Calculated properties

We ran DFT (r2SCAN) on an O atom (bonded to 2 In and 1 Zn at 1.89 to 2.13 Å) in amorphous In-Ga-Zn oxide (In:Ga:Zn = 2:1:1) (defect-free, quenched sample 4) (remark: such values missed their lab check; a learned potential made the glass) and found that its quadrupole coupling C_Q of ¹⁷O is 2.93 MHz and its field-gradient asymmetry η is 0.50.
We ran LAK on r²SCAN geometries on an O atom (bonded to 3 In; 3.15 Å from the defect) at an O vacancy holding one H (charge -1; as H on metal; the missing O was bonded to 2 In and 1 Zn; nearest metals In at 1.7 Å, In at 2.1 Å, Zn at 2.1 Å, In at 3.4 Å and In at 3.5 Å) in amorphous In-Ga-Zn oxide (In:Ga:Zn = 4:2:3) (remark: such values missed their lab check; a learned potential made the glass; metals trap two of the electrons, and in HSE06 such forms are almost never as stable as charge +1; the sign means little, as η is near 1) and found that its quadrupole coupling C_Q of ¹⁷O is 3.14 MHz.
We ran DFT (r2SCAN) on an O atom (bonded to 2 In and 1 Ga; 3.57 Å from the defect) at an O vacancy (charge 0; the missing O was bonded to 3 In; nearest metals In at 1.8 Å, In at 1.9 Å, In at 2.3 Å, Ga at 3.2 Å and Zn at 3.6 Å) in low-density amorphous InGaZnO4 (4.75 g/cm³) (remark: such values missed their lab check; a learned potential made the glass) and found that its quadrupole coupling C_Q of ¹⁷O is 5.14 MHz and its field-gradient asymmetry η is 0.59.
When an O atom (bonded to 1 In, 1 Ga and 1 Zn; 2.76 Å from the defect) at an O vacancy holding one H (charge +1; as H on metal; the missing O was bonded to 3 Ga; nearest metals Ga at 1.8 Å, Ga at 2.0 Å, Ga at 2.1 Å, Ga at 2.8 Å and Ga at 3.4 Å) in amorphous In-Ga-Zn oxide (In:Ga:Zn = 1:4:1) is calculated with DFT (r2SCAN) (remark: such values missed their lab check; a learned potential made the glass), the quadrupole coupling C_Q of ¹⁷O is 3.71 MHz and the field-gradient asymmetry η is 0.61.
We ran LAK on r²SCAN geometries on an O atom (bonded to 1 In and 4 Zn; to 4 Zn without the defect; 3.43 Å from the defect) at an O vacancy holding one H (charge -1; as H on metal; the missing O was bonded to 4 Zn; nearest metals Zn at 1.8 Å, Zn at 1.9 Å, Zn at 2.4 Å, Zn at 2.6 Å and Zn at 3.2 Å) in In-Zn-O in the amorphous phase (In:Zn at. ratio 1:5) (remark: such values missed their lab check; a learned potential made the glass; it may ionize in a larger cell; metals trap two of the electrons, and in HSE06 such forms are almost never as stable as charge +1) and found that its quadrupole coupling C_Q of ¹⁷O is 1.22 MHz.
When an O atom (bonded to 2 Ga and 2 Zn; 3.07 Å from the defect) at an O vacancy (charge 0; the missing O was bonded to 2 In and 1 Ga; nearest metals In at 1.7 Å, In at 2.3 Å, Ga at 2.4 Å, Ga at 3.1 Å and Zn at 3.5 Å) in amorphous multicomponent oxide with In, Ga and Zn cations in a mole ratio of 3:1:2 is calculated with HSE06 on r²SCAN geometries (remark: such values missed their lab check; a learned potential made the glass; it may ionize in a larger cell), the quadrupole coupling C_Q of ¹⁷O is -3.25 MHz.
We ran HSE06 on r²SCAN geometries on an O atom (bonded to 1 In and 3 Zn; 3.20 Å from the defect) at an O vacancy holding two H (charge +2; as one H on metal and a hydroxyl; the missing O was bonded to 2 In and 1 Ga; nearest metals Ga at 1.7 Å, In at 2.1 Å, Zn at 3.2 Å, In at 3.3 Å and Zn at 3.4 Å) in amorphous In-Ga-Zn oxide (In:Ga:Zn = 5:1:6) (remark: such values missed their lab check; a learned potential made the glass) and found that its quadrupole coupling C_Q of ¹⁷O is 3.74 MHz.
When an O atom (bonded to 4 In; 2.51 Å from the defect) at interstitial H (charge +1; as a hydroxyl; nearest metals In at 2.6 Å, In at 2.7 Å, In at 2.8 Å, In at 2.9 Å and In at 3.0 Å) in In-Ga-O in the amorphous phase (In:Ga at. ratio 3:1) is calculated with HSE06 on r²SCAN geometries (remark: such values missed their lab check; a learned potential made the glass; includes a lasting rearrangement of the glass), the quadrupole coupling C_Q of ¹⁷O is 2.52 MHz.
When an O atom (bonded to 2 In and 2 Zn; 3.87 Å from the defect) at interstitial H (charge +1; as a hydroxyl; nearest metals Zn at 2.3 Å, Zn at 2.3 Å, Zn at 2.5 Å, Zn at 2.5 Å and In at 2.6 Å) in amorphous In-Zn oxide (In:Zn = 1:3) is calculated with LAK on r²SCAN geometries (remark: such values missed their lab check; a learned potential made the glass), the quadrupole coupling C_Q of ¹⁷O is 2.46 MHz.
When an O atom (bonded to 3 In; 3.01 Å from the defect) at an O vacancy holding two H (charge 0; as two H on metals; the missing O was bonded to 3 In; nearest metals In at 2.0 Å, In at 2.2 Å, In at 2.5 Å, Zn at 2.6 Å and In at 3.6 Å) in amorphous multicomponent oxide with In, Ga and Zn cations in a mole ratio of 3:1:1 is calculated with HSE06 on r²SCAN geometries (remark: such values missed their lab check; a learned potential made the glass), the quadrupole coupling C_Q of ¹⁷O is 5.15 MHz.
When an O atom (bonded to 3 In and 1 Zn; 2.84 Å from the defect) at interstitial H (charge -1; as H on metal; nearest metals In at 1.9 Å, In at 1.9 Å, In at 3.1 Å, Zn at 3.1 Å and Zn at 3.2 Å) in In-Zn-O in the amorphous phase (In:Zn at. ratio 1:2) is calculated with LAK on r²SCAN geometries (remark: such values missed their lab check; a learned potential made the glass; usually not the lowest form at this charge), the quadrupole coupling C_Q of ¹⁷O is -2.52 MHz.
When an O atom (bonded to 2 Ga and 2 Zn at 1.89 to 2.12 Å) in amorphous multicomponent oxide with In, Ga and Zn cations in a mole ratio of 1:3:2 (defect-free, quenched sample 3) is calculated with LAK on r²SCAN geometries (remark: such values missed their lab check; a learned potential made the glass), the quadrupole coupling C_Q of ¹⁷O is -3.46 MHz.
When an O atom (bonded to 3 Ga; 2.79 Å from the defect) at interstitial H (charge +1; as a hydroxyl; nearest metals Ga at 2.3 Å, Ga at 2.6 Å, Ga at 2.7 Å, Ga at 2.8 Å and Ga at 2.9 Å) in non-crystalline Ga2O3 is calculated with LAK on r²SCAN geometries (remark: such values missed their lab check; a learned potential made the glass; includes a lasting rearrangement of the glass), the quadrupole coupling C_Q of ¹⁷O is 4.75 MHz.
We ran HSE06 on r²SCAN geometries on an O atom (bonded to 4 In; 3.01 Å from the defect) at interstitial H (charge -1; as H on metal; nearest metals In at 1.8 Å, In at 2.0 Å, In at 3.1 Å, In at 3.4 Å and In at 3.4 Å) in non-crystalline In2O3 (remark: such values missed their lab check; a learned potential made the glass; usually not the lowest form at this charge; includes a lasting rearrangement of the glass) and found that its quadrupole coupling C_Q of ¹⁷O is -2.18 MHz.
We ran DFT (r2SCAN) on an O atom (bonded to 1 In, 1 Ga and 2 Zn at 1.86 to 2.35 Å) (the lower in coupling of 2 such) in amorphous In-Ga-Zn oxide (In:Ga:Zn = 5:1:3) (defect-free, quenched sample 1) (remark: such values missed their lab check; a learned potential made the glass) and found that its quadrupole coupling C_Q of ¹⁷O is -1.39 MHz and its field-gradient asymmetry η is 0.32.
We ran DFT (r2SCAN) on an O atom (bonded to 3 In and 1 Ga; 3.39 Å from the defect) at an O vacancy holding one H (charge +1; as H on metal; the missing O was bonded to 2 In and 1 Ga; nearest metals Ga at 1.9 Å, In at 2.2 Å, In at 2.4 Å, Ga at 3.0 Å and Ga at 3.4 Å) in In-Ga-O in the amorphous phase (In:Ga at. ratio 1:2) (remark: such values missed their lab check; a learned potential made the glass; the sign means little, as η is near 1) and found that its quadrupole coupling C_Q of ¹⁷O is -2.41 MHz and its field-gradient asymmetry η is 0.94.
When an O atom (bonded to 1 In, 1 Ga and 1 Zn; 3.68 Å from the defect) at interstitial H (charge +1; as a hydroxyl; nearest metals In at 2.6 Å, In at 2.8 Å, In at 2.9 Å, In at 3.0 Å and Ga at 3.1 Å) in amorphous multicomponent oxide with In, Ga and Zn cations in a mole ratio of 2:2:1 is calculated with HSE06 on r²SCAN geometries (remark: such values missed their lab check; a learned potential made the glass), the quadrupole coupling C_Q of ¹⁷O is 4.79 MHz.
When an O atom (bonded to 2 Ga and 1 Zn; 3.63 Å from the defect) at an O vacancy (charge +2; the missing O was bonded to 2 Ga and 2 Zn; nearest metals Ga at 2.1 Å, Zn at 2.4 Å, Zn at 2.8 Å, Ga at 3.0 Å and Zn at 3.4 Å) in Ga-Zn-O in the amorphous phase (Ga:Zn at. ratio 1:2) is calculated with LAK on r²SCAN geometries (remark: such values missed their lab check; a learned potential made the glass; includes a lasting rearrangement of the glass), the quadrupole coupling C_Q of ¹⁷O is 3.92 MHz.
We ran LAK on r²SCAN geometries on an O atom (bonded to 2 In and 2 Zn; 3.22 Å from the defect) at an O vacancy holding two H (charge +2; as one H on metal and a hydroxyl; the missing O was bonded to 1 In, 2 Ga and 1 Zn; nearest metals Zn at 1.8 Å, In at 2.0 Å, Ga at 2.4 Å, Ga at 2.8 Å and Ga at 3.2 Å) in amorphous multicomponent oxide with In, Ga and Zn cations in a mole ratio of 1:2:1 (remark: such values missed their lab check; a learned potential made the glass; includes a lasting rearrangement of the glass; the sign means little, as η is near 1) and found that its quadrupole coupling C_Q of ¹⁷O is -2.17 MHz.
When an O atom (of a hydroxyl; neighbours Ga at 1.91 Å (which has 5 O), Zn at 1.97 Å (3 O); H at 0.970 Å; 0.97 Å from the defect) at interstitial H (charge -1; as a hydroxyl; nearest metals Ga at 2.4 Å, Zn at 2.4 Å, Zn at 2.7 Å, Zn at 3.1 Å and Zn at 3.2 Å) in Ga-Zn-O in the amorphous phase (Ga:Zn at. ratio 1:1) is calculated with HSE06 on r²SCAN geometries (remark: such values missed their lab check; a learned potential made the glass; metals trap two of the electrons, and in HSE06 such forms are almost never as stable as charge +1; includes a lasting rearrangement of the glass; the sign means little, as η is near 1), the quadrupole coupling C_Q of ¹⁷O is 7.17 MHz and the field-gradient asymmetry η is 0.83.
When an O atom (bonded to 1 Ga and 3 Zn at 1.92 to 2.28 Å) in amorphous multicomponent oxide with In, Ga and Zn cations in a mole ratio of 1:3:6 (defect-free, quenched sample 2) is calculated with LAK on r²SCAN geometries (remark: such values missed their lab check; a learned potential made the glass; the sign means little, as η is near 1), the quadrupole coupling C_Q of ¹⁷O is 3.46 MHz.
We ran HSE06 on r²SCAN geometries on an O atom (bonded to 1 In, 1 Ga and 1 Zn; 3.90 Å from the defect) at an O vacancy holding one H (charge +1; as H on metal; the missing O was bonded to 2 In and 2 Ga; nearest metals Ga at 2.1 Å, In at 2.2 Å, In at 2.2 Å, Ga at 2.4 Å and In at 3.5 Å) in amorphous multicomponent oxide with In, Ga and Zn cations in a mole ratio of 3:2:1 (remark: such values missed their lab check; a learned potential made the glass; the sign means little, as η is near 1) and found that its quadrupole coupling C_Q of ¹⁷O is 4.37 MHz.
When an O atom (bonded to 1 Ga and 3 Zn; 3.96 Å from the defect) at interstitial H (charge -1; as a hydroxyl; nearest metals Zn at 2.4 Å, Zn at 2.5 Å, Ga at 2.5 Å, Ga at 2.8 Å and In at 3.2 Å) in amorphous multicomponent oxide with In, Ga and Zn cations in a mole ratio of 1:1:4 is calculated with DFT (r2SCAN) (remark: such values missed their lab check; a learned potential made the glass; it may ionize in a larger cell; metals trap two of the electrons, and in HSE06 such forms are almost never as stable as charge +1; includes a lasting rearrangement of the glass), the quadrupole coupling C_Q of ¹⁷O is -2.02 MHz and the field-gradient asymmetry η is 0.28.
When an O atom (bonded to 4 Zn; 2.76 Å from the defect) at an O vacancy holding two H (charge 0; as two H on metals; the missing O was bonded to 2 Ga and 1 Zn; nearest metals Ga at 1.7 Å, Zn at 1.9 Å, Ga at 2.9 Å, Zn at 3.4 Å and Zn at 3.6 Å) in amorphous Ga-Zn oxide (Ga:Zn = 1:5) is calculated with LAK on r²SCAN geometries (remark: such values missed their lab check; a learned potential made the glass; includes a lasting rearrangement of the glass), the quadrupole coupling C_Q of ¹⁷O is 2.57 MHz.